First-principles data

Compound, Symmetry, System, Functional, Remark, Result
4H-SiC, P63mc, "Ru on C's site, 4H polytype, quasi-cubic (k) C site, neutral, 1e20 defects/cm³, averaged over directions", r²SCAN + T-matrix and Boltzmann transport, this method missed its lab check, "lattice thermal conductivity at room temperature with defect scattering from the mass difference only 168 W m-1 K-1; κL (300 K, defect IFC perturbation only) 225 W m-1 K-1"
IGZO, "R3m, No. 160", "Li_{Zn} center, orientationally averaged, ordered configuration, 1×10²⁰ cm⁻³ defects in the -1 charge state, without scattering by free carriers", HSE06 (partly with r²SCAN force constants) + T-matrix and Boltzmann transport, "the same calculation in r2SCAN missed its lab check on dopants that give free carriers; the real, disordered material conducts heat much less well", lattice thermal conductivity at room temperature with defect scattering from the mass difference only 23.8 W m-1 K-1
c-elemental silicon, -, "Rh_{Si} center, charge state +1, free-carrier scattering neglected", r²SCAN + T-matrix and Boltzmann transport, this method missed its lab check on dopants that give free carriers, "κph (T = 300 K, n_def = 1 × 10¹⁷ cm⁻³) 164 W m-1 K-1; lattice thermal conductivity κL (300 K, 1e18 defects/cm³) 159 W m-1 K-1; phononic thermal conductivity at room temperature with 1 × 10¹⁹ defects per cubic centimetre 135 W m-1 K-1; κ_latt(300 K) at a defect concentration of 1×10²⁰ cm⁻³ 76.2 W m-1 K-1; lattice thermal conductivity at room temperature for a defect concentration of 1 × 10²¹ cm⁻³ 26.4 W m-1 K-1"
ZB gallium monoarsenide, -, "N_{As} center, charge-neutral", PBEsol (partly with r²SCAN force constants) + T-matrix and Boltzmann transport, the same calculation in r2SCAN missed its lab check, "κph (T = 300 K, n_def = 1 × 10¹⁷ cm⁻³) 35.9 W m-1 K-1; lattice thermal conductivity κL (300 K, 1e18 defects/cm³) 35.8 W m-1 K-1; phononic thermal conductivity at room temperature with 1 × 10¹⁹ defects per cubic centimetre 34.6 W m-1 K-1; κ_latt(300 K) at a defect concentration of 1×10²⁰ cm⁻³ 27.5 W m-1 K-1; lattice thermal conductivity at room temperature for a defect concentration of 1 × 10²¹ cm⁻³ 14.7 W m-1 K-1"
zinc-blende BP, F-43m, "Si on P's site, charge -1, no free-carrier scattering", PBEsol (partly with r²SCAN force constants) + T-matrix and Boltzmann transport, the same calculation in r2SCAN missed its lab check on dopants that give free carriers; the change in the bonds probably reaches beyond the atoms calculated, "κph (T = 300 K, n_def = 1 × 10¹⁷ cm⁻³) 495 W m-1 K-1; lattice thermal conductivity κL (300 K, 1e18 defects/cm³) 495 W m-1 K-1; phononic thermal conductivity at room temperature with 1 × 10¹⁹ defects per cubic centimetre 491 W m-1 K-1; κ_latt(300 K) at a defect concentration of 1×10²⁰ cm⁻³ 458 W m-1 K-1; lattice thermal conductivity at room temperature for a defect concentration of 1 × 10²¹ cm⁻³ 329 W m-1 K-1"
corundum (aluminum(III) oxide), -, "P_{Al} center, orientationally averaged, 1×10²⁰ cm⁻³ defects in the -2 charge state, P displaced from the lattice site on relaxation, without phonon–carrier scattering", HSE06 (partly with r²SCAN force constants) + T-matrix and Boltzmann transport, the same calculation in r2SCAN missed its lab check on dopants that give free carriers; the defect's scattering is probably a little low, lattice thermal conductivity at room temperature with a boundary scattering length of 20 nm 9.54 W m-1 K-1; lattice thermal conductivity at room temperature with a boundary scattering length of 100 nm 14.3 W m-1 K-1; lattice thermal conductivity at room temperature with a boundary scattering length of 1000 nm 20.6 W m-1 K-1
boron nitride, "F4̄3m, No. 216", "C_{N} center, charge state -1, free-carrier scattering neglected, defect concentration 1 × 10²⁰ cm⁻³", PBEsol (partly with r²SCAN force constants) + T-matrix and Boltzmann transport, the same calculation in r2SCAN missed its lab check on dopants that give free carriers; the defect's scattering is probably a little low, "κL (300 K, defect IFC perturbation only) 849 W m-1 K-1"
wurtzite beryllium monoxide, -, "Li_{Be} center, q = -1, without phonon-carrier scattering, orientational average", PBEsol (partly with r²SCAN force constants) + T-matrix and Boltzmann transport, the same calculation in r2SCAN missed its lab check on dopants that give free carriers; the defect's scattering is probably a little low, "κph (T = 300 K, n_def = 1 × 10¹⁷ cm⁻³) 371 W m-1 K-1; lattice thermal conductivity κL (300 K, 1e18 defects/cm³) 369 W m-1 K-1; phononic thermal conductivity at room temperature with 1 × 10¹⁹ defects per cubic centimetre 349 W m-1 K-1; κ_latt(300 K) at a defect concentration of 1×10²⁰ cm⁻³ 245 W m-1 K-1; lattice thermal conductivity at room temperature for a defect concentration of 1 × 10²¹ cm⁻³ 105 W m-1 K-1"
monoclinic gallium sesquioxide, -, "Cl_{O} center, O site (CN = 3, two octahedral Ga neighbors), defect charge +1, defect density 1e20 cm^-3, carrier scattering of phonons excluded, lattice constants a > c > b", PBEsol (partly with r²SCAN force constants) + T-matrix and Boltzmann transport, the same calculation in r2SCAN missed its lab check on dopants that give free carriers; the defect's scattering is probably a little low, lattice thermal conductivity along the a axis at room temperature 11.7 W m-1 K-1; κL along b at room temperature 18.6 W m-1 K-1; lattice thermal conductivity κL along c* at room temperature 15.2 W m-1 K-1
wurtzite zinc monoxide, "P6₃mc, No. 186", "Sc_{Zn} center, charge state +1, free-carrier scattering neglected, defect concentration 1 × 10²⁰ cm⁻³", r²SCAN + T-matrix and Boltzmann transport, this method missed its lab check on dopants that give free carriers; the defect's scattering is probably a little low, in-plane (⊥ c) lattice thermal conductivity at room temperature 41.0 W m-1 K-1; lattice contribution to the thermal conductivity in the c direction at room temperature 41.2 W m-1 K-1
wurtzite gallium mononitride, -, "Hᵢ center, charge state +1, free-carrier scattering neglected, defect concentration 1 × 10²⁰ cm⁻³, directionally averaged", HSE06 (partly with r²SCAN force constants) + T-matrix and Boltzmann transport, "the same calculation in r2SCAN missed its lab check on dopants that give free carriers; the defect's scattering is probably a little low; rough, as an atom is too loosely held to be harmonic", lattice thermal conductivity at room temperature with defect scattering from force-constant changes only (defect mass neglected) 101 W m-1 K-1
bixbyite diindium trioxide, -, "Ti_{In} center, In position of site symmetry C2, defect charge +1, defect density 1E20/cm³, electron-phonon scattering not included", r²SCAN + T-matrix and Boltzmann transport, this method missed its lab check on dopants that give free carriers; the defect's scattering is probably a little low, "κL (300 K, defect IFC perturbation only) 12.8 W m-1 K-1"
B3 aluminum monophosphide, -, "Ta_{Al} center, charge state 0, 2 unpaired spins", r²SCAN + T-matrix and Boltzmann transport, this method missed its lab check; leaves out scattering by the defect's spin or reorientation, "κph (T = 300 K, n_def = 1 × 10¹⁷ cm⁻³) 105 W m-1 K-1; lattice thermal conductivity κL (300 K, 1e18 defects/cm³) 97.8 W m-1 K-1; phononic thermal conductivity at room temperature with 1 × 10¹⁹ defects per cubic centimetre 77.2 W m-1 K-1; κ_latt(300 K) at a defect concentration of 1×10²⁰ cm⁻³ 38.8 W m-1 K-1; lattice thermal conductivity at room temperature for a defect concentration of 1 × 10²¹ cm⁻³ 11.3 W m-1 K-1"
diamond-cubic Ge, Fd-3m, "interstitial Ni, neutral, 1e20 defects/cm³", HSE06 (partly with r²SCAN force constants) + T-matrix and Boltzmann transport, "the same calculation in r2SCAN missed its lab check; rough, as an atom is too loosely held to be harmonic", lattice thermal conductivity at room temperature with defect scattering from force-constant changes only (defect mass neglected) 52.0 W m-1 K-1
m-zirconium(IV) oxide, -, "Sn_{Zr} center, neutral charge state, isotropic average", r²SCAN + T-matrix and Boltzmann transport, this method missed its lab check; the host's anharmonic force constants fit less well than usual, "κph (T = 300 K, n_def = 1 × 10¹⁷ cm⁻³) 10.8 W m-1 K-1; lattice thermal conductivity κL (300 K, 1e18 defects/cm³) 10.8 W m-1 K-1; phononic thermal conductivity at room temperature with 1 × 10¹⁹ defects per cubic centimetre 10.7 W m-1 K-1; κ_latt(300 K) at a defect concentration of 1×10²⁰ cm⁻³ 9.85 W m-1 K-1; lattice thermal conductivity at room temperature for a defect concentration of 1 × 10²¹ cm⁻³ 6.88 W m-1 K-1"
zinc-blende gallium monophosphide, -, "C_{Ga} center, charge state -1, off-center C, free-carrier scattering neglected, defect concentration 1×10²⁰ cm⁻³", r²SCAN + T-matrix and Boltzmann transport, this method missed its lab check on dopants that give free carriers; the defect's scattering is probably a little low, "κL (300 K, defect IFC perturbation only) 42.0 W m-1 K-1"
carbon, "Fd3̄m, No. 227", "Ru_{C} center, charge-neutral", PBEsol (partly with r²SCAN force constants) + T-matrix and Boltzmann transport, "the same calculation in r2SCAN missed its lab check; rough, as it's largely extrapolated to long waves; from a small supercell, whose images affect the defect strongly", lattice thermal conductivity at room temperature for a defect concentration of 1 × 10²¹ cm⁻³ 132 W m-1 K-1
wurtzite AlN, P63mc, "interstitial C, charge -2, no free-carrier scattering, 1e20 defects/cm³, averaged over directions", PBEsol (partly with r²SCAN force constants) + T-matrix and Boltzmann transport, "the same calculation in r2SCAN missed its lab check on dopants that give free carriers; the defect's scattering is probably a little low; from a small supercell, whose images affect the defect strongly", lattice thermal conductivity at room temperature with a boundary scattering length of 20 nm 25.3 W m-1 K-1; lattice thermal conductivity at room temperature with a boundary scattering length of 100 nm 48.7 W m-1 K-1; lattice thermal conductivity at room temperature with a boundary scattering length of 1000 nm 78.5 W m-1 K-1
magnesium monoxide, "Fm3̄m, No. 225", "La_{Mg} center, charge state +1, free-carrier scattering neglected, defect concentration 1 × 10²⁰ cm⁻³", PBEsol (partly with r²SCAN force constants) + T-matrix and Boltzmann transport, the same calculation in r2SCAN missed its lab check on dopants that give free carriers; the defect's scattering is probably a little low, lattice thermal conductivity at room temperature with a boundary scattering length of 20 nm 15.1 W m-1 K-1; lattice thermal conductivity at room temperature with a boundary scattering length of 100 nm 21.9 W m-1 K-1; lattice thermal conductivity at room temperature with a boundary scattering length of 1000 nm 27.8 W m-1 K-1
rutile SnO2, P42/mnm, "Er on Sn's site, charge -1, no free-carrier scattering, 1e20 defects/cm³, averaged over directions", PBEsol (partly with r²SCAN force constants) + T-matrix and Boltzmann transport, the same calculation in r2SCAN missed its lab check on dopants that give free carriers; the defect's scattering is probably a little low, lattice thermal conductivity at room temperature with a boundary scattering length of 20 nm 9.53 W m-1 K-1; lattice thermal conductivity at room temperature with a boundary scattering length of 100 nm 16.4 W m-1 K-1; lattice thermal conductivity at room temperature with a boundary scattering length of 1000 nm 24.0 W m-1 K-1
zinc-blende InP, F-43m, "As on In's site, charge +2, no free-carrier scattering, 1e20 defects/cm³", r²SCAN + T-matrix and Boltzmann transport, this method missed its lab check on dopants that give free carriers; the defect's scattering is probably a little low, "κL (300 K, defect IFC perturbation only) 35.3 W m-1 K-1"
baddeleyite-type hafnium(IV) oxide, -, "Sn_{Hf} center, neutral charge state, isotropic average", r²SCAN + T-matrix and Boltzmann transport, this method missed its lab check; the host's anharmonic force constants fit less well than usual, "κph (T = 300 K, n_def = 1 × 10¹⁷ cm⁻³) 13.0 W m-1 K-1; lattice thermal conductivity κL (300 K, 1e18 defects/cm³) 13.0 W m-1 K-1; phononic thermal conductivity at room temperature with 1 × 10¹⁹ defects per cubic centimetre 13.0 W m-1 K-1; κ_latt(300 K) at a defect concentration of 1×10²⁰ cm⁻³ 12.3 W m-1 K-1; lattice thermal conductivity at room temperature for a defect concentration of 1 × 10²¹ cm⁻³ 9.07 W m-1 K-1"
cubic indium monoarsenide, "F4̄3m, No. 216", "Ge_{In} center, charge state +1, free-carrier scattering neglected, defect concentration 1 × 10²⁰ cm⁻³", r²SCAN + T-matrix and Boltzmann transport, this method missed its lab check on dopants that give free carriers; the defect's scattering is probably a little low; the host's gap nearly or wholly closes in this functional, lattice thermal conductivity at room temperature with a boundary scattering length of 20 nm 2.92 W m-1 K-1; lattice thermal conductivity at room temperature with a boundary scattering length of 100 nm 6.19 W m-1 K-1; lattice thermal conductivity at room temperature with a boundary scattering length of 1000 nm 12.5 W m-1 K-1
zinc-blende GeSi, -, "Ca_{Si} center, modeled as ordered, 1 x 10^20 uncharged defects per cm^3, with off-centering of the calcium atom", HSE06 (partly with r²SCAN force constants) + T-matrix and Boltzmann transport, "the same calculation in r2SCAN missed its lab check; rough, as its electronic state depends on the k-points; the real, disordered material conducts heat much less well; rough, as it relaxed to another structure than r2SCAN's; that move may be an artifact of one k-point; rough, as its distortion may be an artifact of one k-point", "lattice thermal conductivity at room temperature with defect scattering from the mass difference only 128 W m-1 K-1; κL (300 K, defect IFC perturbation only) 25.0 W m-1 K-1"